Calculated properties

According to GGA-PBEsol, the (110) surface of NpSb2 [Cmce] (8.6 Å film) has a density of states within about 0.4 eV of the Fermi energy of 2.423 states/eV per atom, a spin polarisation of the electronic states near the Fermi level of 81.62 % and a largest local magnetic moment (spin contribution) of 3.696 μB.